First-principles data

Calculations on the (010) face of orthorhombic BaCaCuF₆ [No. 74] (outermost layer half a layer of F, subsurface BaCaF₂, from the bulk band edges) with r2SCAN yield an ionization energy of 6.19 eV.